Simulation summary

Q: What does r2SCAN+rVV10 give for lanthanum borogermanate stillwellite (P31)?
A: The formation energy from the elements is -2.83 eV/atom.

Task: estimate the r2SCAN+rVV10 result for CdI2-type magnesium iodide.
Answer: sliding barrier ΔE_slide 1.06 meV Å⁻² and interlayer slip barrier (harder-to-shear interface if there are two) 1.06 meV Å⁻²

Task: estimate the r²SCAN result for tetragonal MnCo3Al4 (I4/mmm).
Answer: formation energy from the elements -0.41 eV/atom

Q: What does r2SCAN+rVV10 give for monoclinic Hf6IrMo11O48 (Cm)?
A: The mean atomic volume is 15.0 Å³/atom.

Q: What does r2SCANh give for triclinic Y7ZrNb8O32 (P1)?
A: The mean atomic volume is 12.1 Å³/atom.

Task: estimate the r2SCANh result for SrMn2P2 (I4/mmm).
Answer: theoretical smallest direct gap 1.46 eV, D_calc 4.22 g cm⁻³ and decomposition energy ΔE_d (compound minus competing phases) 23 meV atom⁻¹

Q: What does r²SCAN give for the orthorhombic TiSnO4(001) surface (Pmn21)?
A: The surface energy γ is 1.21 J/m2.

Q: What does r²SCAN give for monoclinic TlZnAsO4 (P21)?
A: The B_0 is 42 GPa.

Task: estimate the r²SCAN result for the (321) surface of Ag3Sn2Ge3P6 (I-43m) (remark: perhaps lowered by a distortion).
Answer: surface energy γ 0.87 J/m2

Task: estimate the r²SCAN result for hexagonal PrCrGe3 (P63/mmc) (remark: 4f moments left out).
Answer: magnetic moment per atom 0.00 μB per atom

Q: What does r²SCAN give for Pd3PtAl3Si (R3)?
A: The D_calc is 9.07 g cm⁻³, the decomposition energy ΔE_d (compound minus competing phases) is 18 meV atom⁻¹, the atomisation energy per atom is 5.05 eV/atom and the electronic DOS g(E_F) is 0.22 per eV per atom.

Q: What does r²SCAN give for hexagonal NbAl2 (P63/mmc)?
A: The magnetic moment per atom is 0.00 μB per atom.

Task: estimate the r²SCAN result for the cubic RhPtBeZn(110) surface (F-43m).
Answer: surface energy γ 1.97 J/m2

Task: estimate the r²SCAN result for tetragonal Ta4Nb2W3 (I4/mmm) (elements: metals).
Answer: formation energy of the most stable exchange antisite pair 0.07 eV

Task: estimate the r2SCAN+D4 result for the (01-15) surface of Y3N2 (R-3m).
Answer: surface energy γ 1.15 J/m2

Task: estimate the G0W0 with spin-orbit coupling result for CsGeTaS5 (P-1).
Answer: theoretical E_g 2.90 eV
In experiments on CsGeTaS5 (triclinic), the band gap is 1.99 eV.